compound & space group & case & method & ²³Na quadrupolar coupling constant C$_Q$ [MHz] & spin-up minus spin-down electron count in the atom's Voronoi cell [electrons] \\
\hline
wurtzite ZnO & P63mc & Li on Zn's site next to Na on Zn's site, charge -1, spin 1/2, about C1 symmetry, nucleus: Na with 4 O at 2.15 to 2.28 Å, part of the defect, 2.28 Å from the atom with the most spin & DD-PBE0 on HSE06 geometries & 4.96 & 0.014 \\